DFT results

* ZrGeSi in Cmcm, orthorhombic: r²SCAN mass per unit volume 6.07 g/cc, signed distance to the hull of all other phases (positive above) 6 meV/atom, E_coh per atom 5.39 eV/atom, total density of states (TDOS) at E_F 0.20 per eV per atom
* Ti6Zn5In in Immm, orthorhombic: r²SCAN mass per unit volume 6.29 g/cc, signed distance to the hull of all other phases (positive above) 9 meV/atom, E_coh per atom 3.42 eV/atom, total density of states (TDOS) at E_F 0.45 per eV per atom
* Sr2NiSi in R3m, rhombohedral: r²SCAN mass per unit volume 3.57 g/cc, signed distance to the hull of all other phases (positive above) 50 meV/atom, E_coh per atom 3.60 eV/atom, total density of states (TDOS) at E_F 0.94 per eV per atom
* ZrFeSi in Pnma, orthorhombic: r²SCAN mass per unit volume 6.29 g/cc, signed distance to the hull of all other phases (positive above) -41 meV/atom, E_coh per atom 5.71 eV/atom, total density of states (TDOS) at E_F 0.25 per eV per atom
* ordered W0.5Mo0.5 in Fd-3m, cubic: r²SCAN mass per unit volume 14.73 g/cc, signed distance to the hull of all other phases (positive above) 6 meV/atom, E_coh per atom 6.80 eV/atom, total density of states (TDOS) at E_F 0.50 per eV per atom
* ZrSe3 in P21/m: r²SCAN+rVV10 mass per unit volume 5.66 g/cc, signed distance to the hull of all other phases (positive above) -62 meV/atom, E_coh per atom 4.76 eV/atom
* K7P in C2/c, monoclinic: r²SCAN mass per unit volume 0.93 g/cc, signed distance to the hull of all other phases (positive above) 62 meV/atom, E_coh per atom 1.28 eV/atom, total density of states (TDOS) at E_F 0.49 per eV per atom
* Sr6Y3Cu8FeO22 in P2/m, monoclinic: r²SCAN+U mass per unit volume 5.78 g/cc, signed distance to the hull of all other phases (positive above) 33 meV/atom, total density of states (TDOS) at E_F 0.03 per eV per atom
* W2C (ditungsten carbide) in I4/mcm, tetragonal: r²SCAN mass per unit volume 17.66 g/cc, signed distance to the hull of all other phases (positive above) 541 meV/atom, E_coh per atom 7.43 eV/atom, total density of states (TDOS) at E_F 0.48 per eV per atom; vs experiment: W2C (hexagonal): cohesive energy 8.44 eV per atom (atomization energy from thermochemical data at 298 K); W2C (phase not stated): density 17.3 g/cm³
* Al2BiP in I-42d, tetragonal: r²SCAN mass per unit volume 4.77 g/cc, signed distance to the hull of all other phases (positive above) 59 meV/atom, E_coh per atom 3.53 eV/atom
* alpha-ThSi2-type lanthanum digermanide: r²SCAN mass per unit volume 6.52 g/cc, signed distance to the hull of all other phases (positive above) 16 meV/atom, E_coh per atom 4.64 eV/atom, total density of states (TDOS) at E_F 0.39 per eV per atom; vs experiment: density 7.059 g/cm³ (α-ThSi2 type, pycnometric)
* KAg3Zn2 in Cmcm, orthorhombic: r²SCAN mass per unit volume 6.27 g/cc, signed distance to the hull of all other phases (positive above) -17 meV/atom, E_coh per atom 2.12 eV/atom, total density of states (TDOS) at E_F 0.22 per eV per atom